Within r²SCAN+rVV10, a C atom (in C2H6GaO; bonded to 2 H, C and Ga) of the adsorbed product of the step O-GaEt2* + H2O → O-GaEt(OH)* + C2H6 (earlier: GaEt3 binds at O-H and loses Et as C2H6) on hydroxylated (010) surface of β-Ga2O3 with OH densities of 5.8 nm⁻² (terminal) and 5.8 nm⁻² (bridging) (coverage 0.73 per nm²) (remark: the product may have lower forms) is found to have a bond length C-H of 1.09 Å, a bond length C-C of 1.53 Å, a bond length C-Ga of 1.95 Å and a height above the adsorbate-free surface's top heavy atom of 1.6 Å. A C atom (in C2H6S; bonded to 3 H and C) of reacted EtSH (bonded to the surface, from which H2S came loose) on zinc-blende ZnS(110), with one H2S for each top Zn, a third of them split into SH and H (coverage 0.82 per nm²) was studied in r²SCAN+rVV10 (remark: the surface is metastable, as it has a lower form; other products may be lower), where its bond length C-H equals 1.09 Å, its bond length C-C equals 1.51 Å and its height above the adsorbate-free surface's top heavy atom equals 2.5 Å. Within r²SCAN+rVV10, a C atom (in C8H23OSb2Si2; bonded to 3 H and C) of the adsorbed product of the step O-Sb(OEt)2* + Sb(SiMe3)3 → O-Sb(OEt)(Sb(SiMe3)2)* + SiMe3(OEt) (earlier: Sb(OEt)3 binds at O-H and loses OEt as EtOH) on α-cristobalite SiO2(101) with 4.9 single silanols per nm² (coverage 0.61 per nm²) (remark: the product may have lower forms) is found to have a bond length C-H of 1.09 Å, a bond length C-C of 1.51 Å and a height above the adsorbate-free surface's top heavy atom of 1.4 Å. Within r²SCAN+rVV10, a C atom (in CH3Al; bonded to 3 H and Al) of reacted AlMe3 (split into CH3Al (on Pt) and 2 × CH3 (on Pt)) on pristine Pt(111) (coverage 0.94 per nm²) (remark: other products may be lower) is found to have a bond length C-H of 1.09 Å, a bond length C-Al of 1.94 Å and a height above the adsorbate-free surface's top heavy atom of 3.8 Å. A C atom (in C2H6In; bonded to 3 H and In; one of 2 alike) of the adsorbed product of the step O-H* + InMe3 → O-InMe2* + CH4 on hydroxylated rutile SnO2(110) (OH_t 4.7 nm⁻², OH_br 4.7 nm⁻²) (coverage 0.78 per nm²) was studied in r²SCAN+rVV10 (remark: the product may have lower forms), where its bond length C-H equals 1.09 Å, its bond length C-In equals 2.15 Å and its height above the adsorbate-free surface's top heavy atom equals 2.2 Å. A C atom (bonded to H, 2 C and Pt) of intact adsorbed Pt(MeCp)Me3 on GaN(10-10) (clean surface) (coverage 1.01 per nm²) was studied in r²SCAN+rVV10 (remark: partly dissociated, with a bond stretched by over 18%; at best metastable, as a reacted form is lower), where its bond length C-H equals 1.09 Å, its shortest bond length C-C equals 1.40 Å, its longest bond length C-C equals 1.48 Å, its bond length C-Pt equals 2.38 Å and its height above the adsorbate-free surface's top heavy atom equals 2.0 Å. A C atom (bonded to H, 2 C and Mo, and to W of the surface; C-C 1.45 to 1.53 Å, C-Mo 2.32 Å, C-surface W 2.33 Å) of intact adsorbed Mo(C6H6)2 on pristine W(110) (coverage 0.88 per nm²) was studied in r²SCAN+rVV10 (remark: partly dissociated, with a bond stretched by over 18%), where its bond length C-H equals 1.09 Å and its height above the adsorbate-free surface's top heavy atom equals 2.4 Å. A C atom (in C3H9Si; bonded to 3 H and Si; one of 3 alike) of reacted SiMe3Cl (split into C3H9Si (on O) and Cl (on Al)) on clean amorphous Al2O3 (coverage 0.90 per nm²) was studied in r²SCAN+rVV10 (remark: one small patch, and a learned potential made the glass; other products may be lower), where its bond length C-H equals 1.09 Å, its bond length C-Si equals 1.86 Å and its height above the adsorbate-free surface's top heavy atom equals 1.9 Å. Within r²SCAN+rVV10, a C atom (bonded to 3 H and Si; one of 6 alike) of intact adsorbed SiMe3(NHSiMe3) on GaAs(110) (clean surface) (coverage 0.74 per nm²) is found to have a bond length C-H of 1.09 Å, a bond length C-Si of 1.87 Å and a height above the adsorbate-free surface's top heavy atom of 3.9 Å.